Relaxed structures from a DFT study of C on Si's site near the interface of SiO2 on the polar faces of 4H-SiC (model 3)

They can include metastable forms and reference structures, such as a clean host or a free molecule. Learned potentials proposed many of the starting structures, and made any amorphous part.

A periodic cell (C92H8O62Si118), relaxed in r2SCAN:
280
Lattice="11.0972 0 0 -0.4268 11.089 0 -0.2774 0.1456 26.3739" pbc="T T T"
C 4.114 4.509 0.627
C 3.284 7.488 0.567
C 0.047 0.06 0.739
C 8.038 0.806 0.654
C 5.031 1.534 0.706
C 10.137 3.019 0.723
C 7.123 3.776 0.66
C 1.16 5.227 0.748
C 5.511 9.661 0.663
C 1.967 2.192 0.759
C 9.301 5.971 0.774
C 6.319 6.719 0.755
C 0.34 8.176 0.787
C 8.52 8.992 0.815
C 2.42 10.415 0.834
Si 3.722 2.76 1.249
Si 9.78 1.27 1.267
Si 6.741 2.037 1.306
Si 0.733 3.504 1.338
Si 8.847 4.246 1.304
Si 5.849 4.993 1.307
Si 2.868 5.751 1.273
Si 8.037 7.21 1.336
Si 5.02 7.951 1.286
Si 4.194 10.892 1.283
Si -0.101 6.458 1.363
Si 2.04 8.659 1.361
Si 10.239 9.452 1.403
Si 7.182 10.196 1.353
Si 1.632 0.548 1.617
C 9.743 1.275 3.197
C 6.742 2.022 3.198
C 3.737 2.76 3.175
C 0.76 3.497 3.232
C 8.866 4.235 3.206
C 5.872 4.98 3.198
C 2.896 5.732 3.185
C -0.086 6.456 3.249
C 8.032 7.214 3.226
C 5.024 7.941 3.191
C 7.18 10.164 3.231
C 4.183 10.887 3.199
C 2.055 8.663 3.255
C 10.193 9.424 3.282
C 1.629 0.541 3.409
Si 6.318 0.296 3.847
Si 8.455 2.507 3.837
Si 5.453 3.253 3.826
Si 2.473 3.999 3.834
Si 7.593 5.472 3.838
Si 4.598 6.215 3.834
Si 6.74 8.431 3.843
Si 3.359 1.044 3.889
Si 0.326 1.789 3.908
Si 10.578 4.732 3.86
Si 1.623 6.942 3.873
Si 9.742 7.693 3.879
Si 3.759 9.165 3.859
Si 0.784 9.882 3.943
Si 8.895 10.65 3.872
C 6.327 0.286 5.744
C 8.461 2.502 5.742
C 5.468 3.244 5.729
C 2.484 3.988 5.741
C 7.604 5.464 5.739
C 4.611 6.207 5.735
C 6.748 8.421 5.743
C 3.352 1.034 5.777
C 0.342 1.777 5.791
C 10.594 4.727 5.759
C 1.633 6.94 5.767
C 9.744 7.684 5.774
C 3.764 9.163 5.757
C 0.784 9.891 5.819
C 8.893 10.639 5.769
Si 1.634 0.542 6.412
Si 9.737 1.274 6.395
Si 6.752 2.01 6.364
Si 3.767 2.76 6.378
Si 0.78 3.501 6.396
Si 8.89 4.23 6.371
Si 5.892 4.972 6.357
Si 2.91 5.708 6.383
Si -0.071 6.451 6.396
Si 8.034 7.188 6.374
Si 5.042 7.927 6.373
Si 2.065 8.658 6.411
Si 10.168 9.404 6.418
Si 7.183 10.142 6.38
Si 4.199 10.884 6.388
C 5.897 4.966 8.246
C 1.635 0.537 8.308
C 9.75 1.264 8.277
C 6.759 1.999 8.255
C 3.767 2.752 8.263
C 0.792 3.491 8.291
C 8.907 4.226 8.261
C 2.912 5.702 8.277
C -0.058 6.45 8.291
C 8.046 7.182 8.26
C 5.047 7.919 8.262
C 2.066 8.657 8.299
C 10.176 9.401 8.312
C 7.191 10.13 8.274
C 4.199 10.877 8.271
Si 8.053 0.766 8.9
Si 5.041 1.52 8.891
Si 2.075 2.264 8.936
Si 10.184 2.979 8.909
Si 7.19 3.734 8.857
Si 4.189 4.467 8.898
Si 1.209 5.21 8.936
Si 9.333 5.958 8.9
Si 6.341 6.692 8.879
Si 3.345 7.421 8.915
Si 8.472 8.895 8.928
Si 5.48 9.642 8.897
Si 2.494 10.385 8.915
Si -0.505 11.128 8.948
Si 0.36 8.17 8.951
C 7.201 3.732 10.724
C 8.066 0.753 10.792
C 5.041 1.517 10.782
C 2.088 2.258 10.85
C 10.196 2.962 10.803
C 4.188 4.463 10.792
C 1.209 5.195 10.85
C 9.355 5.955 10.791
C 6.352 6.69 10.759
C 3.344 7.412 10.811
C 8.482 8.876 10.837
C 5.484 9.634 10.786
C 2.499 10.385 10.799
C 0.37 8.173 10.871
C -0.505 11.125 10.863
Si 6.771 2.002 11.324
Si 8.919 4.218 11.342
Si 5.912 4.963 11.332
Si 1.648 0.524 11.443
Si 5.06 7.9 11.4
Si 7.198 10.115 11.416
Si 4.208 10.873 11.406
Si 9.742 1.272 11.517
Si 3.802 2.757 11.493
Si 0.785 3.457 11.483
Si 2.917 5.688 11.456
Si -0.047 6.441 11.496
Si 8.056 7.132 11.451
Si 2.096 8.672 11.457
Si 10.171 9.399 11.511
C 6.775 1.979 13.136
C 8.952 4.223 13.161
C 5.896 4.968 13.154
C 1.667 0.516 13.3
C 5.066 7.87 13.279
C 7.188 10.09 13.295
C 4.235 10.874 13.291
C 0.78 3.434 13.411
C 2.92 5.683 13.373
C -0.013 6.436 13.443
C 8.061 7.082 13.378
C 2.134 8.694 13.354
C 10.169 9.408 13.448
C 9.726 1.288 13.538
C 3.832 2.766 13.508
Si 6.366 0.311 13.796
Si 3.39 0.986 13.943
Si 8.337 2.637 13.933
Si 5.696 3.283 13.935
Si 10.565 4.683 13.931
Si 7.581 5.243 13.905
Si 4.664 6.13 13.873
Si 6.777 8.328 13.869
Si 2.464 3.978 14.025
Si 1.729 6.997 14.006
Si 9.746 7.645 14.03
Si 3.886 9.154 13.968
Si 0.827 9.896 13.972
Si 0.418 1.684 14.08
Si 8.824 10.622 14.059
C 7.2 3.724 15.149
O 6.467 0.518 15.413
O 10.194 4.586 15.547
O 4.764 5.912 15.498
H 9.704 7.645 15.51
O 6.721 8.205 15.497
O 3.301 0.766 15.561
O 2.053 7.336 15.593
O 4.264 9.171 15.597
O 0.939 10.027 15.616
O 0.768 1.44 15.722
O 2.069 4.211 15.665
O 8.481 10.621 15.695
H 7.206 3.735 16.235
Si 1.912 0.335 16.288
Si 5.56 8.729 16.501
Si 7.123 11.077 16.488
C 1.916 3.549 16.835
Si 10.715 4.934 17.023
Si 4.587 6.057 17.091
O 0.386 6.317 17.082
Si 1.835 6.964 17.147
O 2.753 2.85 17.321
O 6.319 9.918 17.311
O 0.74 3.789 17.449
O 7.892 1.219 17.462
O 5.146 7.531 17.502
O 3.044 5.974 17.563
O 5.362 4.865 17.822
O 1.857 11.106 17.83
O 9.538 5.214 18.097
O 1.738 8.001 18.389
Si 7.535 1.727 18.935
O 6.964 3.237 18.985
Si 5.629 4.129 19.231
Si 9.575 6.191 19.427
O 10.438 7.581 19.372
Si 2.263 10.706 19.361
O 6.433 0.76 19.633
O 3.626 9.769 19.642
O 4.399 3.206 19.712
O 8.053 6.638 19.746
Si 0.793 8.243 19.711
O 8.92 1.644 19.774
O 0.974 9.852 19.918
O 2.888 1.016 20.163
O 5.748 7.931 20.301
O 5.895 5.268 20.351
O 10.281 5.22 20.515
Si 6.693 6.648 20.636
Si 3.751 2.22 20.825
Si 4.592 9.009 20.758
O 1.215 7.589 21.146
Si 6.18 0.617 21.238
Si 8.98 1.652 21.383
O 5.405 10.166 21.564
O 4.959 1.563 21.688
O 3.661 8.189 21.791
O 2.861 3.076 21.855
O 9.332 3.133 21.872
Si 10.242 4.457 21.929
O 10.092 0.641 21.964
O 7.537 1.146 21.954
O 2.714 5.712 22.08
O 7.159 6.599 22.2
Si 2.392 7.296 22.226
O 0.606 4.145 22.507
Si 2.206 4.292 22.675
O 9.497 5.424 22.956
O 8.795 9.63 23.249
Si 8.11 6.071 23.395
Si 9.52 11.068 23.424
O 2.054 7.621 23.815
O -0.106 11.075 24.092
O 2.587 4.271 24.263
O 8.629 7.294 24.295
O 9.025 0.817 24.442
O 7.364 5.111 24.427
Si 8.08 8.775 24.419
O 6.473 8.7 24.505
O 7.261 2.515 24.637
O 5.124 3.918 24.664
O 4.108 6.375 24.745
O 3.989 9.102 24.65
O 5.927 11.18 24.666
Si 3.201 7.719 25.016
Si 3.862 4.802 25.133
Si 7.6 1.039 25.17
Si 6.659 3.887 25.18
Si 5.385 9.724 25.177
Si 0.837 0.408 25.556
O 1.383 1.978 25.71
O 8.583 9.44 25.794
O 1.756 10.555 25.78
H 4.75 1.666 25.981
H 9.901 3.184 25.998
H 0.834 5.362 26.023
H 6.067 6.852 26.034
H 9.061 6.138 26.057
H 0.06 8.332 26.063

A periodic cell (C92H8O62Si118, charge +1, net moment 1 μB), relaxed in r2SCAN:
280
Lattice="11.0972 0 0 -0.4268 11.089 0 -0.2774 0.1456 26.3739" pbc="T T T"
C 4.123 4.503 0.598
C 3.272 7.493 0.573
C 0.036 0.057 0.738
C 8.03 0.793 0.659
C 5.029 1.534 0.688
C 1.961 2.183 0.736
C 10.131 3.017 0.718
C 7.136 3.77 0.662
C 1.156 5.225 0.734
C 6.311 6.715 0.748
C 5.505 9.651 0.662
C 9.297 5.974 0.778
C 0.333 8.18 0.779
C 8.508 8.985 0.807
C 2.417 10.422 0.827
Si 3.719 2.763 1.228
Si 9.766 1.27 1.265
Si 6.739 2.036 1.298
Si 0.722 3.506 1.329
Si 8.847 4.25 1.308
Si 5.85 4.988 1.293
Si 2.866 5.748 1.257
Si 8.026 7.209 1.334
Si 5.01 7.948 1.287
Si 4.192 10.893 1.274
Si -0.107 6.463 1.357
Si 2.027 8.662 1.364
Si 10.224 9.45 1.398
Si 7.171 10.19 1.356
Si 1.615 0.549 1.616
C 9.732 1.283 3.192
C 6.73 2.029 3.19
C 3.725 2.768 3.157
C 0.751 3.504 3.22
C 8.858 4.244 3.205
C 5.862 4.988 3.185
C 2.888 5.739 3.17
C -0.094 6.467 3.242
C 8.019 7.223 3.221
C 5.012 7.949 3.188
C 7.167 10.17 3.231
C 4.172 10.897 3.191
C 2.042 8.676 3.251
C 10.179 9.433 3.275
C 1.616 0.551 3.404
Si 6.304 0.307 3.842
Si 8.441 2.518 3.83
Si 5.441 3.264 3.813
Si 2.463 4.011 3.823
Si 7.579 5.483 3.83
Si 4.587 6.224 3.824
Si 6.725 8.441 3.841
Si 3.348 1.056 3.88
Si 0.312 1.801 3.902
Si 10.567 4.745 3.854
Si 1.613 6.953 3.865
Si 9.727 7.704 3.873
Si 3.746 9.178 3.854
Si 0.768 9.893 3.941
Si 8.88 10.66 3.867
C 6.306 0.303 5.739
C 8.444 2.521 5.731
C 5.449 3.265 5.715
C 2.47 4.01 5.729
C 10.58 4.748 5.749
C 7.585 5.484 5.728
C 4.594 6.227 5.724
C 6.728 8.438 5.738
C 3.335 1.054 5.768
C 0.327 1.797 5.783
C 1.618 6.962 5.759
C 9.726 7.704 5.765
C 3.746 9.183 5.752
C 0.766 9.911 5.815
C 8.874 10.656 5.762
Si 5.875 4.993 6.347
Si 1.619 0.561 6.407
Si 9.72 1.293 6.384
Si 6.731 2.031 6.35
Si 3.75 2.782 6.368
Si 0.766 3.523 6.384
Si 8.872 4.252 6.356
Si 2.896 5.731 6.373
Si -0.087 6.474 6.388
Si 8.015 7.21 6.366
Si 5.023 7.947 6.37
Si 2.048 8.68 6.41
Si 10.15 9.424 6.413
Si 7.162 10.159 6.372
Si 4.177 10.903 6.384
C 6.731 2.03 8.236
C 8.882 4.259 8.239
C 5.874 4.998 8.234
C 1.614 0.565 8.303
C 9.726 1.292 8.261
C 3.744 2.783 8.251
C 0.772 3.524 8.274
C 2.893 5.738 8.265
C -0.081 6.486 8.279
C 8.022 7.215 8.251
C 5.02 7.95 8.259
C 2.043 8.69 8.3
C 10.153 9.431 8.307
C 7.164 10.155 8.264
C 4.168 10.903 8.27
Si 7.167 3.765 8.84
Si 10.999 0.069 8.938
Si 8.021 0.796 8.872
Si 5.015 1.546 8.879
Si 2.053 2.293 8.923
Si 10.159 3.014 8.881
Si 4.165 4.501 8.889
Si 1.192 5.249 8.916
Si 9.309 5.99 8.884
Si 6.317 6.726 8.871
Si 3.318 7.456 8.922
Si 8.45 8.927 8.923
Si 5.452 9.673 8.896
Si 2.466 10.414 8.932
Si 0.34 8.206 8.951
C 7.174 3.77 10.704
C 6.324 6.734 10.749
C 8.021 0.789 10.751
C 5.008 1.546 10.764
C 2.06 2.3 10.832
C 10.162 3.008 10.763
C 4.158 4.506 10.777
C 1.189 5.255 10.816
C 9.326 5.997 10.768
C 3.311 7.461 10.823
C 8.458 8.921 10.836
C 5.447 9.676 10.787
C 2.459 10.422 10.839
C -0.106 0.079 10.854
C 0.345 8.221 10.875
Si 6.733 2.04 11.297
Si 8.892 4.264 11.322
Si 5.883 5.004 11.312
Si 9.685 1.315 11.449
Si 0.76 3.528 11.423
Si 8.029 7.174 11.44
Si 5.03 7.943 11.401
Si 7.162 10.161 11.4
Si 4.172 10.915 11.428
Si 1.609 0.582 11.457
Si 3.777 2.798 11.477
Si 2.891 5.734 11.466
Si -0.079 6.486 11.471
Si 2.058 8.705 11.513
Si 10.15 9.447 11.516
C 6.734 2.017 13.108
C 8.926 4.273 13.145
C 5.874 5.011 13.127
C 0.739 3.532 13.307
C 5.043 7.918 13.275
C 7.151 10.143 13.274
C 4.182 10.917 13.333
C 1.604 0.61 13.36
C 9.647 1.33 13.402
C 3.821 2.802 13.436
C 2.898 5.733 13.377
C -0.056 6.49 13.389
C 8.037 7.13 13.364
C 2.083 8.726 13.47
C 10.149 9.468 13.471
Si 6.329 0.361 13.8
Si 6.755 8.381 13.849
Si 0.279 1.842 13.87
Si 8.292 2.685 13.883
Si 5.658 3.329 13.899
Si 10.55 4.758 13.893
Si 7.55 5.291 13.889
Si 4.646 6.172 13.862
Si 3.346 1.08 13.965
Si 9.722 7.688 14.021
Si 3.862 9.179 14.004
Si 0.787 9.988 14.048
Si 8.788 10.68 14.013
Si 2.454 4.005 14.072
Si 1.655 6.976 14.057
C 7.174 3.76 15.122
O 6.459 0.583 15.416
O 10.275 4.738 15.527
O 4.864 5.979 15.475
H 9.708 7.655 15.505
O 6.739 8.295 15.472
O 3.264 0.938 15.609
O 0.003 1.962 15.561
O 2.189 3.907 15.624
O 4.239 9.147 15.639
O 1.677 7.067 15.71
O 0.898 10.234 15.706
O 8.482 10.712 15.653
H 7.17 3.759 16.208
Si 5.587 8.751 16.515
Si 7.126 11.125 16.476
Si 2.235 0.173 16.57
C 0.407 2.161 16.748
Si 10.595 4.681 17.087
Si 4.768 6.047 17.079
Si 1.852 6.576 17.246
O 1.242 1.37 17.305
O 6.322 9.97 17.299
O 7.948 1.222 17.484
O -0.147 3.062 17.48
O 5.313 7.52 17.518
O 0.769 5.46 17.61
O 3.264 5.922 17.573
O 5.548 4.833 17.789
O 2.532 10.653 17.842
O 9.411 5.302 17.997
O 1.676 7.745 18.359
Si 7.601 1.665 18.983
O 7.008 3.161 19.055
Si 5.671 4.061 19.205
Si 9.592 6.11 19.426
O 10.438 7.51 19.427
Si 2.492 10.49 19.457
O 4.416 3.101 19.588
O 6.545 0.641 19.674
Si 0.835 8.111 19.701
O 8.994 1.633 19.813
O 3.783 9.572 19.844
O 1.093 9.728 19.835
O 8.101 6.49 19.899
O 2.987 0.882 20.128
O 10.377 5.035 20.366
O 5.862 5.169 20.37
O 5.859 7.826 20.466
Si 6.724 6.486 20.747
Si 3.815 2.138 20.761
Si 4.738 8.886 20.975
O 1.305 7.532 21.152
Si 6.263 0.551 21.281
Si 9.029 1.664 21.425
O 5.02 1.509 21.645
O 5.53 10.11 21.703
O 2.92 3.017 21.77
O 9.36 3.148 21.935
Si 10.334 4.431 21.863
O 10.129 0.638 22.001
O 7.587 1.156 21.992
O 3.767 8.093 21.985
O 2.769 5.656 22.104
O 7.123 6.371 22.319
Si 2.434 7.232 22.278
O 0.678 4.075 22.473
Si 2.28 4.212 22.641
O 9.658 5.561 22.778
O 8.738 9.627 23.251
Si 8.253 5.992 23.402
Si 9.504 11.042 23.442
O 2.007 7.587 23.842
O -0.121 11.008 24.112
O 2.698 4.166 24.224
O 8.651 7.27 24.29
Si 8.052 8.733 24.413
O 9.037 0.823 24.464
O 7.759 4.913 24.472
O 6.445 8.617 24.517
O 5.273 4.121 24.603
O 7.149 2.43 24.651
O 4.072 6.4 24.744
O 3.955 9.11 24.665
O 5.959 11.104 24.652
Si 3.164 7.728 25.026
Si 3.913 4.817 25.1
Si 7.594 0.991 25.176
Si 6.758 3.878 25.178
Si 5.378 9.677 25.176
Si 0.817 0.392 25.556
O 1.373 1.966 25.702
O 8.545 9.427 25.783
O 1.758 10.569 25.786
H 4.758 1.663 25.963
H 9.888 3.185 25.993
H 0.826 5.364 26.008
H 6.054 6.859 26.026
H 9.052 6.137 26.062
H 0.052 8.337 26.055

A periodic cell (C92H8O62Si118, charge +2), relaxed in r2SCAN:
280
Lattice="11.0972 0 0 -0.4268 11.089 0 -0.2774 0.1456 26.3739" pbc="T T T"
C 4.122 4.505 0.595
C 3.273 7.495 0.568
C 0.034 0.055 0.734
C 8.029 0.792 0.654
C 5.028 1.535 0.683
C 1.964 2.176 0.724
C 10.131 3.015 0.713
C 7.135 3.77 0.657
C 1.158 5.223 0.729
C 6.31 6.715 0.744
C 5.504 9.653 0.658
C 9.297 5.973 0.773
C 0.332 8.179 0.773
C 8.507 8.983 0.799
C 2.418 10.428 0.817
Si 3.721 2.768 1.224
Si 9.759 1.269 1.262
Si 6.738 2.037 1.292
Si 0.716 3.509 1.328
Si 8.843 4.25 1.303
Si 5.849 4.989 1.288
Si 2.867 5.751 1.253
Si 8.024 7.209 1.329
Si 5.009 7.95 1.283
Si 4.195 10.896 1.272
Si -0.11 6.462 1.353
Si 2.023 8.66 1.361
Si 10.22 9.449 1.394
Si 7.168 10.192 1.351
Si 1.605 0.547 1.617
C 9.732 1.281 3.189
C 6.73 2.028 3.186
C 3.724 2.768 3.153
C 0.752 3.502 3.216
C 8.859 4.242 3.201
C 5.862 4.987 3.182
C 2.888 5.74 3.167
C -0.093 6.466 3.237
C 8.019 7.222 3.217
C 5.012 7.949 3.185
C 2.042 8.677 3.247
C 7.168 10.168 3.227
C 4.172 10.897 3.189
C 10.179 9.432 3.272
C 1.616 0.55 3.402
Si 6.303 0.307 3.839
Si 8.439 2.518 3.828
Si 5.44 3.265 3.81
Si 2.463 4.012 3.821
Si 7.577 5.483 3.828
Si 4.587 6.225 3.822
Si 6.724 8.44 3.839
Si 3.348 1.057 3.878
Si 0.309 1.801 3.902
Si 10.564 4.746 3.851
Si 1.612 6.953 3.863
Si 9.725 7.704 3.871
Si 3.747 9.178 3.852
Si 0.766 9.893 3.941
Si 8.877 10.659 3.866
C 6.307 0.302 5.736
C 8.444 2.52 5.729
C 5.449 3.264 5.712
C 2.47 4.009 5.726
C 10.581 4.747 5.745
C 7.586 5.484 5.725
C 4.595 6.226 5.721
C 6.729 8.437 5.736
C 3.746 9.182 5.749
C 3.335 1.053 5.766
C 0.328 1.796 5.782
C 1.618 6.962 5.756
C 9.727 7.703 5.763
C 0.767 9.91 5.814
C 8.875 10.655 5.76
Si 6.732 2.029 6.348
Si 5.876 4.992 6.345
Si 1.62 0.56 6.407
Si 9.721 1.291 6.383
Si 3.751 2.78 6.367
Si 0.767 3.522 6.384
Si 8.873 4.25 6.354
Si 2.898 5.73 6.373
Si -0.085 6.473 6.387
Si 8.016 7.208 6.366
Si 5.024 7.945 6.369
Si 2.05 8.679 6.41
Si 10.151 9.422 6.414
Si 7.163 10.157 6.371
Si 4.178 10.901 6.383
C 6.73 2.029 8.233
C 3.744 2.783 8.25
C 8.882 4.259 8.237
C 5.873 4.998 8.232
C 8.022 7.214 8.25
C 1.614 0.564 8.303
C 9.726 1.291 8.26
C 0.772 3.523 8.274
C 2.892 5.738 8.263
C -0.081 6.485 8.278
C 5.02 7.949 8.258
C 2.042 8.69 8.3
C 10.153 9.43 8.307
C 7.163 10.153 8.263
C 4.168 10.902 8.268
Si 7.168 3.763 8.84
Si 11 0.067 8.941
Si 8.022 0.794 8.873
Si 5.015 1.543 8.88
Si 2.053 2.291 8.926
Si 10.16 3.011 8.882
Si 4.166 4.498 8.889
Si 1.193 5.248 8.918
Si 9.311 5.989 8.885
Si 6.318 6.724 8.872
Si 3.32 7.454 8.924
Si 8.451 8.926 8.926
Si 5.452 9.671 8.897
Si 2.467 10.412 8.934
Si 0.341 8.204 8.954
C 7.173 3.77 10.703
C 6.324 6.735 10.749
C 8.02 0.789 10.75
C 5.007 1.545 10.763
C 2.059 2.3 10.831
C 10.161 3.007 10.762
C 4.157 4.505 10.777
C 1.188 5.255 10.816
C 9.326 5.998 10.769
C 3.31 7.461 10.824
C 8.457 8.921 10.836
C 5.446 9.676 10.786
C 2.458 10.421 10.839
C -0.107 0.079 10.854
C 0.344 8.221 10.876
Si 6.73 2.043 11.3
Si 8.89 4.266 11.326
Si 5.88 5.006 11.315
Si 0.757 3.53 11.428
Si 8.027 7.176 11.445
Si 5.028 7.944 11.405
Si 7.159 10.161 11.404
Si 4.17 10.916 11.433
Si 1.607 0.584 11.463
Si 9.682 1.317 11.455
Si 3.774 2.799 11.482
Si 2.888 5.735 11.472
Si -0.08 6.488 11.477
Si 2.056 8.706 11.52
Si 10.148 9.448 11.522
C 6.735 2.015 13.109
C 8.928 4.271 13.147
C 5.875 5.01 13.129
C 0.739 3.531 13.306
C 5.044 7.916 13.276
C 7.151 10.141 13.275
C 4.182 10.915 13.333
C 1.602 0.61 13.361
C 9.646 1.329 13.403
C 3.825 2.798 13.435
C 2.899 5.731 13.378
C -0.055 6.489 13.391
C 8.038 7.128 13.367
C 2.084 8.725 13.472
C 10.149 9.468 13.473
Si 6.327 0.36 13.806
Si 0.277 1.845 13.879
Si 8.289 2.688 13.89
Si 5.657 3.331 13.907
Si 10.552 4.759 13.902
Si 7.549 5.291 13.897
Si 4.645 6.172 13.871
Si 6.754 8.381 13.855
Si 3.343 1.079 13.972
Si 9.723 7.689 14.028
Si 3.862 9.178 14.011
Si 8.786 10.68 14.02
Si 2.449 4.006 14.085
Si 1.654 6.977 14.065
Si 0.786 9.989 14.056
C 7.172 3.762 15.127
O 6.461 0.586 15.418
O 10.273 4.736 15.53
O 4.869 5.978 15.478
H 9.708 7.656 15.51
O 6.739 8.294 15.475
O 3.263 0.936 15.612
O 0 1.961 15.563
O 2.204 3.9 15.632
O 4.242 9.147 15.641
O 1.678 7.068 15.712
O 0.898 10.235 15.709
O 8.479 10.712 15.655
H 7.168 3.76 16.212
Si 5.588 8.751 16.523
Si 7.125 11.127 16.483
Si 2.235 0.174 16.579
C 0.407 2.163 16.752
Si 10.593 4.683 17.093
Si 4.769 6.045 17.087
O 1.241 1.372 17.306
Si 1.853 6.578 17.253
O 6.321 9.971 17.301
O 7.948 1.228 17.483
O -0.149 3.063 17.481
O 5.313 7.519 17.521
O 0.77 5.459 17.608
O 3.265 5.922 17.573
O 5.551 4.832 17.793
O 2.532 10.653 17.846
O 9.408 5.307 17.995
O 1.675 7.749 18.36
Si 7.603 1.669 18.986
O 7.011 3.164 19.058
Si 5.673 4.062 19.212
Si 9.589 6.116 19.426
O 10.436 7.514 19.424
Si 2.492 10.492 19.464
O 4.419 3.102 19.593
O 6.549 0.641 19.675
Si 0.833 8.115 19.702
O 8.998 1.635 19.811
O 3.783 9.574 19.847
O 1.092 9.73 19.838
O 8.098 6.498 19.897
O 2.988 0.884 20.131
O 10.371 5.039 20.365
O 5.864 5.171 20.375
O 5.855 7.828 20.464
Si 6.723 6.491 20.746
Si 3.819 2.137 20.766
Si 4.738 8.888 20.977
O 1.304 7.531 21.151
Si 6.267 0.55 21.282
Si 9.032 1.665 21.422
O 5.025 1.508 21.648
O 5.532 10.109 21.708
O 2.924 3.014 21.778
O 9.361 3.148 21.937
Si 10.333 4.433 21.86
O 10.136 0.641 21.998
O 7.594 1.151 21.994
O 3.767 8.096 21.99
O 2.775 5.657 22.104
O 7.126 6.384 22.319
Si 2.435 7.232 22.271
O 0.678 4.078 22.469
Si 2.28 4.213 22.636
O 9.659 5.558 22.783
O 8.738 9.625 23.247
Si 8.254 5.997 23.399
Si 9.505 11.039 23.432
O 2.008 7.582 23.841
O -0.12 11 24.108
O 2.689 4.171 24.226
O 8.655 7.269 24.296
Si 8.054 8.731 24.407
O 9.045 0.815 24.468
O 7.749 4.924 24.473
O 6.447 8.619 24.521
O 7.163 2.434 24.648
O 5.267 4.107 24.603
O 4.082 6.4 24.747
O 3.952 9.114 24.666
O 5.958 11.109 24.651
Si 3.167 7.726 25.015
Si 3.911 4.816 25.091
Si 7.598 0.991 25.165
Si 6.757 3.879 25.169
Si 5.378 9.68 25.167
Si 0.809 0.388 25.549
O 1.382 1.961 25.705
O 8.549 9.425 25.781
O 1.766 10.585 25.787
H 4.758 1.663 25.958
H 9.888 3.184 25.988
H 0.828 5.36 26.003
H 6.054 6.859 26.022
H 0.05 8.335 26.048
H 9.05 6.138 26.057
